DFT results

| crystal | space group | case | method | remark | result |
|---|---|---|---|---|---|
| GaN | - | indium-silicon pair (In$_{Ga}$–Si$_{Ga}$), charge +1, C1 symmetry, local vibrational mode: the 5th highest of 7, in a phonon gap | r2SCAN meta-GGA | its lab check passed, but had no case like this | Δω$_{harm}$ (²⁸Si→³⁰Si at defect Si) -5.9 cm-1; isotopic shift in harmonic frequency on replacing ¹⁴N with ¹⁵N at a site 1.76 Å from the defect's Si -1.8 cm-1 |
| h-BN | P6$_3$/mmc | carbon-vacancy pair (C$_{B}$–V$_{B}$), at the measured lattice, charge -2, C1 symmetry, local vibrational mode: the only one, mainly a stretch of N-C | r2SCAN meta-GGA | - | Δω$_{harm}$ (¹²C→¹³C at defect C) -27.1 cm-1; isotopic shift in harmonic frequency on replacing ¹⁴N with ¹⁵N at a site 1.28 Å from the defect's C -19.3 cm-1 |
| alpha-quartz GeO$_2$ | P3$_1$21 | hafnium-silicon pair (Hf$_{Ge}$–Si$_{Ge}$), charge 0, C1 symmetry, local vibrational mode: the 6th highest of 9, in a phonon gap | r2SCAN meta-GGA | its lab check passed, but had no case like this | Δω$_{harm}$ (²⁸Si→³⁰Si at defect Si) -7.4 cm-1 |
| ordered Hf$_{0.5}$Zr$_{0.5}$O$_2$ | Pc | carbon-nitrogen pair (C$_{O}$–N$_{O}$), polar orthorhombic phase, Hf and Zr in alternate (001) planes, charge -1, at a 4-fold site of O and a 3-fold site of O, C1 symmetry, local vibrational mode: the only one, mainly a stretch of N-C | r2SCAN meta-GGA | its lab check passed, but had no case like this | Δω$_{harm}$ (¹²C→¹³C at defect C) -17.3 cm-1; ν$_{harm}$(¹⁵N) − ν$_{harm}$(¹⁴N) for isotopic substitution of the defect N -9.8 cm-1 |
| Ge | - | carbon-fluorine pair (C$_{Ge}$–F$_{i}$), at the measured lattice, charge -1, C2v symmetry, local vibrational mode: the 3rd highest of 3 | r2SCAN meta-GGA | the cell may be too small | Δω$_{harm}$ (¹²C→¹³C at defect C) -18.3 cm-1 |
| InP | - | magnesium-phosphorus pair (Mg$_{In}$–P$_{In}$), charge +1, Cs symmetry, local vibrational mode: the 2nd highest of 12 found about its light atoms | r2SCAN meta-GGA | further local modes may be missing | ²⁴Mg → ²⁶Mg isotope shift of the harmonic frequency (defect Mg atom substituted) -0.3 cm-1 |
| monoclinic HfO$_2$ | P2$_1$/c | nitrogen-sulfur pair (N$_{O}$–S$_{O}$), charge +1, at a 3-fold site of O, C1 symmetry, local vibrational mode: the only one | r2SCAN meta-GGA | its lab check passed, but had no case like this; may lie within the host's longitudinal optical band | vibrational isotope shift Δν in the harmonic approximation with the defect's S changed from ³²S to ³⁴S -2.4 cm-1 |
| 2H-WSe2 | P63/mmc | N on Se's site next to N on Se's site, 2H polytype, at the measured lattice, charge 0, Cs symmetry, local vibrational mode: the 4th highest of 8, shared by the defect's N and N | r2SCAN meta-GGA | - | harmonic wavenumber shift Δν for double ¹⁵N-for-¹⁴N substitution of the defect's two nitrogen atoms -18.1 cm-1 |
| beta-Ga$_2$O$_3$ | C2/m | aluminum-oxygen pair (Al$_{Ga}$–O$_{i}$), charge +1, at a 6-fold site of Ga and a 3-fold site of O, C1 symmetry, local vibrational mode: the only one, mainly a stretch of O-O | r2SCAN meta-GGA | its lab check passed, but had no case like this | Δω$_{harm}$ (¹⁶O → ¹⁸O at the defect O) -34.0 cm-1; ν$_{harm}$(¹⁸O) − ν$_{harm}$(¹⁶O) for substitution of one oxygen atom 1.33 Å from the O of the defect -31.3 cm-1 |
| 4H-SiC | - | boron-oxygen pair (B$_{Si}$–O$_{i}$), 4H polytype, charge -1, Cs symmetry, local vibrational mode: the 2nd highest of 5, mostly of atoms other than the defect's B and O | r2SCAN meta-GGA | may lie within the host's longitudinal optical band | change in harmonic wavenumber when the defect's boron-11 atom is replaced by boron-10 1.7 cm-1; Δν$_{harm}$ (¹²C→¹³C, one C at 1.75 Å from defect B) -25.9 cm-1 |